DFT results

Formula; Space group; Theory; Volume [Å³/atom]
ordered Ta₁.₅Nb₀.₅W; P4/mmm; DFT (LDA); 16.6